DFT results

| Crystal | Space group | Case | Method | Remark | Result |
|---|---|---|---|---|---|
| C9H11NS3 | P1, #1 | - | DFT-LDA | - | directionally averaged hole effective mass (harmonic mean) 3.109 m₀ |
| CI3F | Pnma, #62 | - | r2SCAN+D3(BJ)+SOC | doubtful | directionally averaged hole effective mass (harmonic mean) 1.975 m₀ |
| ordered Ti0.5Zr0.5O2 | C2/m, #12 | +3% [001] uniaxial strain, lateral dimensions fixed | DFT (PBEsol) | - | directionally averaged hole effective mass (harmonic mean) 2.260 m₀; median energy of optical transitions 6.483 eV; E(ε) − E(0) 9.382 meV atom⁻¹; uniaxial stress σ (positive in tension) 7.553 GPa |
| CsCNS | Pbcm, #57 | - | DFT-LDA | doubtful | directionally averaged hole effective mass (harmonic mean) 1.998 m₀ |
| C14H18Br2At2N2 | P-1, #2 | - | r2SCAN+rVV10 | doubtful | directionally averaged hole effective mass (harmonic mean) 2.175 m₀ |
| B6NP5 | Pmm2, #25 | (001) in-plane biaxial strain of +1.5% | DFT-LDA | - | directionally averaged hole effective mass (harmonic mean) 0.302 m₀ |
| F | I4/m, #87 | - | rev-vdW-DF2 | doubtful | directionally averaged hole effective mass (harmonic mean) 5.691 m₀ |
| Au2CdGeS3Se | Cm, #8 | - | SCAN | - | directionally averaged hole effective mass (harmonic mean) 0.446 m₀ |
| SO3 | P21/c | - | r2SCAN+D3(BJ) | - | directionally averaged hole effective mass (harmonic mean) 3.453 m₀ |
| Mo3S4Se2 | Cm | - | r2SCAN+D3(BJ) | - | directionally averaged hole effective mass (harmonic mean) 0.772 m₀ |
| Mg2GeS4 | P-3m1 | on the lattice of Mg2SiS4 | r2SCAN meta-GGA | - | directionally averaged hole effective mass (harmonic mean) 2.128 m₀; arithmetic mean of the Voigt and Reuss shear moduli 31.30 GPa; polycrystalline Young's modulus (Hill) 80.84 GPa; C11 93.46 GPa; C12 45.84 GPa |
| Ga2Al2NP3 | Cm, #8 | - | DFT-LDA | doubtful: the gap is so narrow that the bands may be inverted | directionally averaged hole effective mass (harmonic mean) 0.249 m₀ |
| Pb3CdS4 | Amm2, #38 | - | DFT-LDA | - | directionally averaged hole effective mass (harmonic mean) 0.241 m₀ |
| Ba3Sb2P4 | C2/c | - | r2SCAN meta-GGA | - | directionally averaged hole effective mass (harmonic mean) 0.456 m₀ |
| Ruddlesden–Popper Sr4Ti3O10 | - | at 6 GPa | r2SCAN meta-GGA | - | directionally averaged hole effective mass (harmonic mean) 1.455 m₀ |
| Cu2MoTe4 | I-42m, #121 | - | r2SCAN+rVV10 | - | directionally averaged hole effective mass (harmonic mean) 0.430 m₀; arithmetic mean of the Voigt and Reuss shear moduli 17.53 GPa; polycrystalline Young's modulus (Hill) 42.77 GPa; C11 71.38 GPa; C12 15.65 GPa |